When the reaction HCl* + O* → OH* + Cl* on Si-terminated NiSi2(111) is calculated with harmonic transition-state theory on optB88-vdW//rev-vdW-DF2 (remark: the same calculation in rev-vdW-DF2 missed its lab check on barriers; the path may rise further; only an estimate, as no saddle converged), the log10 of the forward rate constant in s⁻¹ (200 °C, per site at unit coverages) is 11.8, the log10 of the forward rate constant in s⁻¹ (300 °C, per site at unit coverages) is 11.9, the log10 of the forward rate constant in s⁻¹ (400 °C, per site at unit coverages) is 11.9 and the log10 of the backward rate constant in s⁻¹ (300 °C, per site at unit coverages) is -4.6. When hydrogen trapped by the hafnium vacancy in HfN (#225) is calculated with r2SCAN meta-GGA (remark: not checked against measurements), the log10 of the vacancies per host atom needed to trap half of the H (100 °C) is -3.8, the log10 of the vacancies per host atom needed to trap half of the H (400 °C) is -2.6 and the log10 of the vacancies per host atom needed to trap half of the H (800 °C) is -2.1. We ran r2SCAN meta-GGA on Ir (#225) (in tension along [110], other stresses relaxed) (remark: past the first instability in r2SCAN) and found that its stiffness of the softest long-wavelength acoustic wave (at 8.8% tensile strain) is 31.6 GPa. We ran r2SCAN+rVV10 on wurtzite-type GaN with zinc substituted on 12.5% and silicon on 12.5% of the cation sites (stress-free, one quasi-random Ga36Zn6Si6N48 cell) (remark: not checked against measurements) and found that its lattice constant a is 3.155 Å and its lattice constant c is 5.143 Å. When the vacancy-mediated jump of one Ir solute atom into an adjacent vacant Ag site in Ag (#225) (2.9 Å jump with fractional vector 0, 0.5, 0.5) is calculated with RPBE (remark: not checked against measurements), the energy barrier is 1.17 eV. We ran ωB97M-V//ωB97X-D3(BJ) on gaseous ZrCpF2 (name: (cyclopentadienyl)difluorozirconium) and found that its Zr 4d share of the orbital emptied by vertical ionization is 71 %, its Zr 5s share of the orbital emptied by vertical ionization is 20 % and its root-mean-square radius of the orbital emptied by vertical ionization is 1.6 Å. When TaO2I⁺ → TaOI⁺ + O (gas phase) is calculated with ωB97M-V//ωB97X-D3(BJ) (remark: not checked against measurements), the dissociation energy at 0 K is 4.87 eV. When an O atom (bonded to 3 In and 1 Zn; 2.91 Å from the defect) at an O vacancy holding one H (charge +1; as H on metal; the missing O was bonded to 1 In and 2 Ga; nearest metals Ga at 2.1 Å, Ga at 2.4 Å, In at 2.7 Å, Zn at 3.2 Å and Zn at 3.2 Å) in amorphous indium gallium zinc oxide with an atomic ratio of In:Ga:Zn = 2:1:2 is calculated with r2SCAN meta-GGA (remark: such values missed their lab check; a learned potential made the glass), the quadrupole coupling C_Q of ¹⁷O is 2.25 MHz and the field-gradient asymmetry η is 0.41. When CHCHCHC(ads) → CCHCHC(ads) + H(ads) on TiN(100) with mixed N/Ti termination is calculated with r2SCAN+rVV10//rev-vdW-DF2 (remark: not checked against measurements), the reaction energy (each species adsorbed separately) is 1.05 eV. We ran r2SCAN meta-GGA on the Σ37 (743)[-111] symmetric tilt grain boundary in fcc Al (remark: not checked against measurements) and found that its work of separation to the crystal's plain, relaxed faces is 1.53 J/m² and its work of cleaving the perfect crystal on the boundary's planes is 2.17 J/m². We ran r2SCAN+rVV10 on the reaction acetone → C3H5O* + H* (by C-H scission) on clean (110) facet of Mo (1.12 nm² cell) (remark: not checked against measurements) and found that its reaction energy (from the separated reactants to the adsorbed products, with the surface annealed) is -2.79 eV. When the gas-phase dissociative ionization e⁻ + B(CH2SiMe3)Cl2 → B(CH2SiMe3)Cl + Cl⁺ + 2 e⁻ is calculated with PBE0-D3(BJ)//ωB97X-D3(BJ) (remark: not checked against measurements), the thermochemical threshold energy at 0 K is 18.12 eV. When Al on the Zn site at the 180° domain boundary on the (21-30) plane in wurtzite ZnO (an IDB* with a kink every 2½ cells, whose step moves those kinks, charge +1, one defect per 89 Å² of wall) is calculated with PBEsol on r2SCAN+rVV10 geometries (remark: not checked against measurements; uncorrected for its images' field, which can attract the wall), the binding energy to the wall (positive if they attract) is 0.110 eV and the size of its energy difference between the two domains is 0.001 eV. When the gas-phase reaction WHF4 → WF3 + HF is calculated with transition-state theory on ωB97M(2)//PBE0-D3(BJ) (remark: not checked against measurements; the saddle lies below the separated products; the products need a change of spin), the log10 of the high-pressure rate constant in s⁻¹ (200 °C) is -8.1, the log10 of the high-pressure rate constant in s⁻¹ (300 °C) is -4.3 and the log10 of the high-pressure rate constant in s⁻¹ (400 °C) is -1.6. We ran LAK on r2SCAN geometries on an O atom (bonded to 1 In, 1 Ga and 1 Zn at 1.84 to 2.21 Å) in amorphous indium gallium zinc oxide with an atomic ratio of In:Ga:Zn = 3:1:1 (defect-free, quenched sample 3) (remark: such values missed their lab check; a learned potential made the glass) and found that its quadrupole coupling C_Q of ¹⁷O is 4.19 MHz. When the reaction of the SiO2 model cluster Si(OSiH3)F2-OSiH3 with OH⁻ and N(CH3)4⁺ in water that breaks the Si–O bond (3 further explicit waters, etchant at 1 mol/L, its parts already together, an alternative to the lowest path found, associative path) is calculated with ωB97M-V/SMD//B3LYP-D4 (remark: this method missed its lab check), the Gibbs energy barrier at 25 °C (largest rise from the reactants or any minimum reached first) is 65.6 kJ/mol. We ran r2SCAN+rVV10 on Hf(NEtMe)4 adsorbed on bare InP(110) (coverage 0.68 per nm², intact) and found that its shortest bond from adsorbate Hf to surface P is 2.79 Å, its shortest bond from adsorbate N to surface In is 2.31 Å, its largest change in Hf-N bond length on adsorption is 0.247 Å, its largest change in C-N bond length on adsorption is 0.028 Å and its largest change in C-H bond length on adsorption is -0.012 Å. When an O atom (bonded to 2 Ga and 1 Zn at 1.81 to 2.00 Å) in reduced-density amorphous InGaZnO4 (ρ = 4.75 g cm⁻³) (defect-free, quenched sample 8) is calculated with LAK on r2SCAN geometries (remark: such values missed their lab check; a learned potential made the glass), the quadrupole coupling C_Q of ¹⁷O is 4.68 MHz. When gaseous Al(acac) (name: (acetylacetonato)aluminium) is calculated with CCSD(T)//ωB97X-D3(BJ) (remark: not checked against measurements), the vertical ionization energy is 7.32 eV, the adiabatic ionization energy is 6.82 eV, the vertical electron affinity is 0.30 eV, the adiabatic electron affinity is 0.73 eV and the anion vertical detachment energy is 1.02 eV. We ran HISS on the O-site N dopant in amorphous InGaZnO (In/Ga/Zn = 3/1/2) (at an O site originally bonded to In at 2.08 Å, In at 2.09 Å, In at 2.12 Å, Fermi level at the conduction band minimum, against ½N2 and ½O2) (remark: a learned potential made the glass; not checked against measurements, and a related check on crystals missed; one site in one model) and found that its formation energy (charge +1) is 6.20 eV and its formation energy (charge -1) is 4.15 eV. We ran scalar-relativistic r2SCAN on the technetium–lead neutral-atom pair in isolation (lowest electronic state found) and found that its highest occupied orbital energy (1.5 Å apart) is -3.60 eV, its highest occupied orbital energy (1.6 Å apart) is -4.00 eV, its highest occupied orbital energy (1.8 Å apart) is -3.66 eV, its highest occupied orbital energy (2 Å apart) is -4.12 eV, its highest occupied orbital energy (2.2 Å apart) is -4.45 eV and its highest occupied orbital energy (2.4 Å apart) is -4.72 eV. We ran a collision-limit estimate on PBE0-D3(BJ) on the gas-phase reaction Cu(acac)(N2) → Cu(acac) + N2 (acac: acetylacetonato) (remark: not checked against measurements) and found that its log10 of an upper bound on the high-pressure rate constant in s⁻¹ (200 °C) is 8.0, its log10 of an upper bound on the high-pressure rate constant in s⁻¹ (300 °C) is 9.6 and its log10 of an upper bound on the high-pressure rate constant in s⁻¹ (400 °C) is 10.7. We ran scalar-relativistic CCSD(T) on an isolated pair of neutral Zr and Bi atoms (lowest electronic state found, relative to the separate atoms) (remark: not checked against measurements; lacks spin-orbit coupling, which matters here; less sure, as one determinant describes the pair poorly) and found that its interaction energy (1.8 Å apart) is 12.50 eV and its interaction energy (2.2 Å apart) is 0.037 eV. When an ordered monolayer of the carboxylic acid C12H24O2 (R-COOH → RCOO* + H*, R = undecyl, H* on a surface anion) on bare Cu2O(111) (3.23 molecules per nm², 1 per cell) is calculated with rev-vdW-DF2 (remark: a non-stoichiometric surface may be more stable; protons moved, so the layer isn't quite the equation's product; includes a rearrangement of the surface), the number of gauche bonds in the tails is 0 per cell, the mean number of bonds to the surface is 1 per molecule and the bond length from the molecule's O to the surface's Cu is 1.87 Å.